optB88-vdW//rev-vdW-DF2 gives Si$_{3}$H$_{8}$ on Si-precovered (8.9 nm⁻²), Si-terminated Mo$_{3}$Si(110) (1.35 nm² cell) (remark: the same calculation in rev-vdW-DF2 missed its lab check on clean surfaces; it may split as it lands; it binds differently on the clean surface) a change in adsorption energy from the clean surface (positive if weaker) of 1.24 eV.
LAK on r²SCAN geometries predicts that a Ga atom (bonded to 4 O; to 5 O without the defect; 3.83 Å from the defect) at an O vacancy (charge +2; the missing O was bonded to 1 In, 1 Ga and 1 Zn; nearest metals Zn at 1.7 Å, Ga at 1.9 Å, In at 2.3 Å, Ga at 3.5 Å and Ga at 3.8 Å) in a-InGaZnO (In:Ga:Zn = 2:3:1) (remark: such values missed their lab check; a learned potential made the glass) has a quadrupole coupling C_Q of ⁷¹Ga of 22.6 MHz.
r²SCAN+rVV10 predicts that a gain peak (mostly the antisymmetric C-H stretch of CH3 bonded to N) in the infrared difference spectrum (after less before, reacting groups only, field normal to the surface, 20 cm-1 line width) of the step Hf(NEtMe)4 → Hf(NEtMe)3* + NEtMe* on clean Si(100)-p(2×2) with buckled dimers (1.2 nm² cell) (remark: the product may have lower forms) has a harmonic wavenumber of 3009 cm-1.
r2SCAN meta-GGA predicts that a Na-for-Nb substitution in NbC in Fm$\bar{3}$m has a Bader charge of Na of 0.80 e, a magnetic moment of Na of 0 μB, a relaxation volume of 1.3 Å³ and a shortest Na-C distance of 2.32 Å.
DD-r²SCAN + one-dimensional multiphonon theory with HSE06 coupling predicts that a Sn–Al defect pair (Sn$_\text{Si}$–Al$_\text{Si}$) in α-quartz SiO$_{2}$ in P3$_{2}$21 (net spin 2 μB at charge +1 and 1 μB at charge 0, in a metastable form at charge 0) (remark: from an extrapolated curve; such values missed their lab check badly, and real capture can be far faster) has a direct multiphonon capture cross-section at 300 K (hole capture at charge 0) of 1.9e-15 cm².
transition-state theory on RPBE//r²SCAN+rVV10 gives the reaction OH* + N2H4 → NHNH2* + H2O (surface group's replacement) on hydroxylated (0001) slab of hexagonal La$_{2}$O$_{3}$ bearing 10.0 OH per square nanometer of surface (1.20 nm² cell) (remark: not checked against measurements; the barrier may be largely the molecule's release from another site; the products lie above the transition state; the saddle may be that of another motion) a log10 of the rate of crossing the barrier in s⁻¹ (from the gas at 1 Torr, per free site, 100 °C) of -12.0, a log10 of the rate of crossing the barrier in s⁻¹ (from the gas at 1 Torr, per free site, 200 °C) of -9.3, a log10 of the rate of crossing the barrier in s⁻¹ (from the gas at 1 Torr, per free site, 300 °C) of -7.5 and a log10 of the rate of crossing the barrier in s⁻¹ (from the gas at 1 Torr, per free site, 400 °C) of -6.2.
r²SCAN-D4/SMD//B3LYP-D4 with 12 explicit outer waters predicts that the aqueous half-reaction [SnCl2(H2O)4]²⁺ + 2 e⁻ ⇌ [SnCl2(H2O)] + 3 H2O (remark: the method's mean absolute error on like measurements is 0.30 V) has a standard reduction potential vs SHE of 0.18 V.
RPBE at r²SCAN's lattice predicts that a Si–N defect pair (Si$_\text{Y}$–N$_\text{O}$) in cubic Y$_{2}$O$_{3}$ (charge 0, C1 symmetry, local vibrational mode: the highest of 4, mainly a stretch of Si-N) (remark: its lab check passed, but had no case like this) has a harmonic wavenumber of 781 cm-1.
rev-vdW-DF2 with HSE06 band edges gives Rh on Zr's site in HfZrO4 in Cmmm (with the pure elements as reservoirs) (remark: not checked against measurements) a formation energy with Fermi level in mid gap of 8.39 eV and a most stable charge with Fermi level in mid gap of -1 e.
DFT (PBEsol) gives the band of the Si-O stretch of O bonded to three Al and Si (mixed with the symmetric Al-O stretch of O bonded to three Al and Si; one mode per cell) at the reacting site after the step SiMe2(NMe2)2 → SiMe2(NMe2)* + NMe2* on bare α-Al2O3(0001) (1.4 nm² cell) (remark: not checked against measurements; other bonds also changed, which the equation doesn't show; the product may have lower forms; rough, from few k-points) an infrared intensity (per cell, summed over both in-plane directions) of 29 km/mol.
r2SCAN meta-GGA predicts that a near-interfacial V_O center in the SiO$_{2}$ (amorphous)/β-Ga$_{2}$O$_{3}$($\bar{2}$01) stack (2.9 Å into the β-Ga2O3 from interface 1, at a site bonded to 4 Ga) (remark: one site in one model; a metastable level in HSE06; not converged with the cell's size; the same calculation in HSE06 missed its lab check) has a transition level above valence band of β-Ga2O3 (+2/+1) of 2.49 eV and a transition level above valence band of β-Ga2O3 (-1/-2) of 2.39 eV.
collision-limit rate theory on ωB97M-V//ωB97X-D3(BJ) gives the gas-phase ligand exchange Co(tmeda)Cl2 + Al(C2H5)3 → Co(tmeda)(C2H5)Cl + Al(C2H5)2Cl (tmeda: tetramethylethylenediamine) (remark: not checked against measurements; no saddle was found, and the real rate may be far lower; a second search found a slower path, over a saddle) a log10 of an upper bound on the reaction probability per collision (100 °C, high-pressure limit) of -3.4, a log10 of an upper bound on the reaction probability per collision (200 °C, high-pressure limit) of -2.6, a log10 of an upper bound on the reaction probability per collision (300 °C, high-pressure limit) of -2.1 and a log10 of an upper bound on the reaction probability per collision (400 °C, high-pressure limit) of -1.7.
LAK on r²SCAN geometries gives MgZnO$_{2}$, Pmc2₁ phase, with 12.5% of Mg replaced by Ce (2.6 × 10^21 cm^-3) (ordered alloy, periodic array of neutral dopants, at the undoped r2SCAN lattice, no spin-orbit coupling) (remark: not checked against measurements) a mean energy of the lowest majority-spin Ce f level in the conduction band (above the valence band edge) of 3.64 eV, a bottom of the lowest majority-spin Ce f level in the conduction band (above the valence band edge) of 3.59 eV, a top of the lowest majority-spin Ce f level in the conduction band (above the valence band edge) of 3.66 eV, a filling of the lowest majority-spin Ce f level in the conduction band of 100 % and a share on Ce of the lowest majority-spin Ce f level in the conduction band of 96 %.
transition-state theory with Eckart tunneling on CCSD(T)//ωB97X-D3(BJ) predicts that the gas-phase reaction GeH$_{4}$ + CH$_{3}$C(O)OH → GeH$_{3}$OC(CH$_{3}$)(O) + H$_{2}$ (remark: the same calculation in ωB97M-V missed its lab check on rates; its basis overbinds saddles with such heavy atoms, so the barrier is probably too low) has a log10 of the rate constant in cm³ molecule⁻¹ s⁻¹ (100 °C, high-pressure limit) of -35.3, a log10 of the rate constant in cm³ molecule⁻¹ s⁻¹ (200 °C, high-pressure limit) of -30.6, a log10 of the rate constant in cm³ molecule⁻¹ s⁻¹ (300 °C, high-pressure limit) of -27.5 and a log10 of the rate constant in cm³ molecule⁻¹ s⁻¹ (400 °C, high-pressure limit) of -25.3.
PBEsol (partly with r²SCAN force constants) + T-matrix predicts that an In-for-B substitution in cubic BAs (neutral) (remark: not checked against measurements; from a small supercell, whose images affect the defect strongly) has a lowest resonant phonon-scattering frequency (sharp or broad, from the scattering phase shifts) of 2.7 THz.
HSE06 hybrid DFT predicts that an added Si atom (bonded to 4 O at 1.61 to 1.66 Å; 1.9 Å into the amorphous HfO2 from the SiO2/HfO2 interface nearest the channel's lower face) at Si on Hf's site (charge 0; 1.9 Å into the amorphous HfO2 from the SiO2/HfO2 interface nearest the channel's lower face) in a stack of HfO$_{2}$ on SiO$_{2}$/Si(001) (remark: one small model of the interface; includes a wider rearrangement of the stack) has an intrinsic-atomic-orbital (IAO) charge of Si (ground state) of 1.74 e.
TASK on r²SCAN+rVV10 geometries gives 2H-WS2 (P63/mmc) with Os on 4.17% of the W sites (7.7×10²⁰ cm⁻³) (bulk layered crystal, periodic array of neutral dopants, at the undoped r2SCAN+rVV10 lattice, site symmetry mm2, no spin-orbit coupling) (remark: not checked against measurements) a shift on doping of the lowest level into which the conduction band edge splits of -0.320 eV, a spectral weight of the lowest level into which the conduction band edge splits of 11 %, a shift on doping of the second-lowest level into which the conduction band edge splits of -0.225 eV, a spectral weight of the second-lowest level into which the conduction band edge splits of 8 %, a shift on doping of the third-lowest level into which the conduction band edge splits of -0.037 eV and a spectral weight of the third-lowest level into which the conduction band edge splits of 40 %.
r²SCAN with HSE06 band edges gives a F interstitial defect in zeta-Nb$_{2}$O$_{5}$ (in the growth that favours it most, with chemical potentials relative to the elements of -2.84 eV for F) (remark: a lower state may be missing; not checked against measurements) a formation energy with Fermi level at valence band top (charge 0) of 3.33 eV and a formation energy with Fermi level at valence band top (charge -1) of 4.79 eV.
r²SCAN+rVV10//rev-vdW-DF2 predicts that the reaction Mo((CH3)3CN)2(N(CH3)2)2(g) + 2 SiH4(g) → MoSi2(s) + 2 CH3C(CH2)CH3(g) + 2 CH3NCH2(g) + 6 H2(g) + N2(g) (remark: this method missed its lab check, putting depositions too far uphill) has an electronic reaction energy of 2.53 eV, a reaction free energy with each gas at 1 bar (200 °C) of -3.46 eV, a reaction free energy with each gas at 1 bar (300 °C) of -4.52 eV and a reaction free energy with each gas at 1 bar (400 °C) of -5.60 eV.
r²SCAN+rVV10 predicts that the etch step (*N)2(*NH)SiCl + HF(g) + H2O(g) → (*N)2SiClF···*NH2 + H2O(g) (HF adding across the Si-N back bond (to *NH), with H2O as the proton's relay) on NH$_{2}$/NH-terminated β-Si$_{3}$N$_{4}$(0001) (6.0 NH$_{2}$/nm², 6.0 NH/nm²) (1.50 nm² cell) (remark: not checked against measurements; includes a rearrangement after desorption; other bonds change too) has a desorption energy of the gaseous product of -1.07 eV.
LAK on r²SCAN geometries gives an O atom (bonded to 3 Ga at 1.81 to 2.08 Å) in amorphous In-Ga-Zn oxide (In:Ga:Zn = 1:4:1) (defect-free, quenched sample 4) (remark: such values missed their lab check; a learned potential made the glass) a quadrupole coupling C_Q of ¹⁷O of 4.91 MHz.
r²SCAN-D4//ωB97X-D3(BJ) gives the gas-phase dissociative electron attachment e⁻ + NbO(OH)(OiPr)2 → Nb(OH)(OiPr)2 + O⁻ (remark: not checked against measurements; a ground state's spin is unsure) a thermochemical threshold energy at 0 K of 6.62 eV.
r2SCAN meta-GGA predicts that an O atom (bonded to 2 In and 2 Zn; 3.98 Å from the defect) at interstitial H (charge +1; as a hydroxyl; nearest metals Ga at 2.4 Å, Zn at 2.5 Å, Ga at 2.7 Å, Zn at 2.8 Å and In at 2.9 Å) in a-InGaZnO (In:Ga:Zn = 1:1:2) (remark: not checked against measurements; a learned potential made the glass; without the cell's charged background, about 0.2 eV higher per unit of positive charge; with the core hole its sign may differ) has an initial-state O 1s binding-energy shift (relative to its element's mean in the defect-free film) of -0.02 eV and an initial-state O 1s binding-energy shift (relative to the same atom without the defect) of 0.16 eV.
r²SCAN+rVV10 predicts that a single Ir adatom at a square-microfacet (A-type) step on the Au(111) surface (remark: the adatom is metastable, as it's lower once it enters or rearranges the surface) has a distance to the nearest Au atom (at the step's foot) of 2.60 Å, a Bader charge (at the step's foot) of 0.02 e and a magnitude of its Hirshfeld spin moment (at the step's foot) of 0.94 μB.
rev-vdW-DF2 predicts that SiHI$_{2}$ on Co/Si-terminated CoSi(100) with 13.7 preadsorbed Si atoms per nm² (1.17 nm² cell) (remark: this method missed its lab check on clean surfaces) has a formation energy (against HI(g), SiH4(g) and H2(g)) of -2.49 eV and a change in adsorption energy from the clean surface (positive if weaker) of 1.35 eV.
HISS gives interstitial O in non-crystalline In$_{2}$O$_{3}$ (Fermi level at the conduction band minimum, against ½O2) (remark: a learned potential made the glass; not checked against measurements, and a related check on crystals missed) a standard deviation over sites of the formation energy (charge -2) of 0.43 eV.
harmonic transition-state theory on rev-vdW-DF2 predicts that the reaction dmap* → CH3N(CH2)CH2CH(CH3)O* + H* on Al/Cu-terminated θ-CuAl2(101) (dmap: 1-dimethylamino-2-propoxide) (remark: this method missed its lab check on barriers; the surface itself rearranges) has a log10 of the backward rate constant in s⁻¹ (300 °C, per site at unit coverages) of 3.1.
LAK on r²SCAN geometries gives a Ga atom (bonded to 4 O; 2.89 Å from the defect) at an O vacancy (charge +2; the missing O was bonded to 2 Ga and 1 Zn; nearest metals Zn at 2.5 Å, Ga at 2.9 Å, Ga at 2.9 Å, Zn at 2.9 Å and Ga at 3.1 Å) in amorphous GaZnO_x (Ga/Zn = 1/1) (remark: such values missed their lab check; a learned potential made the glass; includes a lasting rearrangement of the glass; the sign means little, as η is near 1) a quadrupole coupling C_Q of ⁷¹Ga of -22.3 MHz.
RPBE//rev-vdW-DF2 gives Co/Si-terminated CoSi$_{2}$(110) with adsorbed CH$_{3}$CH(CH$_{3}$)NC(CH$_{2}$)NCH(CH$_{3}$)CH$_{3}$ (remark: the same calculation in rev-vdW-DF2 missed its lab check) a formation energy (against CH4(g), NH3(g) and H2(g)) of 9.50 eV.
r²SCAN on r²SCAN+rVV10 geometries predicts that the reaction Si-N + HCl → Si-Cl + H-N of one molecule with one Si-N bond in Si$_{4}$O$_{5}$N$_{2}$ in the amorphous state (at one 1.73 Å bond picked as typical, with the attacked Si bonded to 2 O and 2 N, and the leaving N to 3 Si at angles of 107° and 129° to the bond) (remark: not checked against measurements; a learned potential made the glass) has an energy of the molecule beside the bond before it reacts (relative to the free gas and the empty glass) of -0.20 eV.
ωB97X-D3(BJ) predicts that gaseous Hf(OMe)3(OSiMe3) (name: trimethoxo(trimethylsiloxo)hafnium) has a Hirshfeld charge on the Hf atom of 0.90 e, a Hirshfeld charge on each methoxo ligand of -0.21 e and a Hirshfeld charge on the trimethylsiloxo ligand of -0.25 e.
PBEsol ΔSCF on r²SCAN+rVV10 geometries gives a C atom (in CH3; bonded to 3 H, and to 2 Hf of the surface) of reacted AlMe2(OiPr) (split into C4H10AlO (on Hf and O) and CH3 (on Hf)) on clean (001)-oriented monoclinic HfO$_{2}$ surface (coverage 0.95 per nm²) (remark: its lab check passed, but had no case like this; the surface is metastable, as it has a lower form; other products may be lower) a core-level C 1s binding energy (from the vacuum level of the adsorbate-free surface, calibrated to one measured line) of 288.82 eV.